Computed values

compound	system	method	remark	segregation energy from the ninth to the top atomic layer, negative if favourable [eV]	segregation energy from layer 9 to layer 3 (beneath a dimer row), negative if favorable [eV]
clean diamond(001)-2×1	neutral P atom on C's site, 1.01 nm² supercell	HSE06-D3(BJ)//r2SCAN+rVV10	r2SCAN+rVV10 missed its lab check; a carrier lies partly on the slab's underside; includes a rearrangement of the surface; its electronic state is in doubt; the reference's carrier lies at the surface, so it depends on that one's depth	-6.02	-1.76